PBE predicts that a sheet of TeMoO6 (on the lattice of WMoO6) (remark: doubtful) has a work function of 8.00 eV.

r2SCAN predicts that Ge2SnN4 (Pm) has a density of 5.549 g/cm³, a mean distance to the nearest neighbour of 1.864 Å, a lattice constant a of 8.267 Å, a lattice constant b of 3.195 Å, a lattice constant c of 8.268 Å and a β of the conventional cell of 118.7 °.